Computed values

* Li4Cr3Ti3Sn2O16 (Cm): r²SCAN+U μ_0M_s 0.080 T
* orthorhombic ZrNi4 (Imma, no. 74): r2SCAN μ_0M_s 0.021 T, spin polarization at the Fermi level -24 %
* BaYZn2Ge2 (P63/mmc): r2SCAN μ_0M_s 0.054 T, spin polarization at the Fermi level 24 %
* tetragonal VCo2Rh (P4/mmm, no. 123): r2SCAN μ_0M_s 0.44 T, spin polarization at the Fermi level -89 %
* Mn2VAl (P4/mmm): r2SCAN μ_0M_s 0.84 T, spin polarization at the Fermi level 81 %; vs lab value: Mn2VAl (L2_1 Heusler, Fm-3m): saturation moment per atom 0.5 μB
* orthorhombic Yb3Pd4Ge4 (Immm, no. 71): r2SCAN μ_0M_s 0.035 T, spin polarization at the Fermi level -42 %
* Pd7Pt3 (C2/m): r2SCAN μ_0M_s 0.28 T, spin polarization at the Fermi level -38 %
* monoclinic Li2Tl2PuS4 (C2/m, no. 12): r2SCAN μ_0M_s 0.22 T
* monoclinic Y2ZnInAl (P2_1/m, no. 11): r2SCAN μ_0M_s 0.058 T, spin polarization at the Fermi level 11 %
* tetragonal Rh3Pt12Zn (P4/mmm, no. 123): r2SCAN μ_0M_s 0.26 T, spin polarization at the Fermi level 0.0 %
* Co3Al (Cmcm): r2SCAN μ_0M_s 1.26 T, spin polarization at the Fermi level -54 %
* tetragonal Sr4Fe3IrO12 (P4/m, no. 83): r²SCAN+U μ_0M_s 0.34 T
* monoclinic Zr3Au4Ga2 (C2/m, no. 12): r2SCAN μ_0M_s 0.001 T, spin polarization at the Fermi level 7 %
* monoclinic Ba6Bi2AsS (P2_1/c, no. 14): r²SCAN+rVV10 μ_0M_s 0.027 T, spin polarization at the Fermi level 93 %
* monoclinic Na2CaCoF6 (P2_1/c, no. 14): r²SCAN+U μ_0M_s 0.27 T
* Sr3CdIrO6 (R-3c): r2SCAN μ_0M_s 0.075 T
* monoclinic RbCr(C2O4)2·2H2O (C2/m, no. 12): r²SCAN+U μ_0M_s 0.14 T
* orthorhombic Sc3Al4 (Immm, no. 71): r2SCAN μ_0M_s 0.084 T, spin polarization at the Fermi level 20 %
* rhombohedral Rb4LaNp3S8 (R-3m, no. 166): r²SCAN+rVV10 μ_0M_s 0.30 T
* orthorhombic V6GaSb (Amm2, no. 38): r2SCAN μ_0M_s 0.097 T, spin polarization at the Fermi level 5 %
* triclinic Cs2NiPu3O12 (P-1, no. 2): r²SCAN+U μ_0M_s 0.23 T
* monoclinic EuCu(CO3)2 (C2/c, no. 15): r2SCAN μ_0M_s 0.62 T, spin polarization at the Fermi level 100 %
* orthorhombic Zr3Cu2Zn4 (Cccm, no. 66): r2SCAN μ_0M_s 0.016 T, spin polarization at the Fermi level 3 %
* monoclinic Y2Zn2InAl (Cm, no. 8): r2SCAN μ_0M_s 0.023 T, spin polarization at the Fermi level 23 %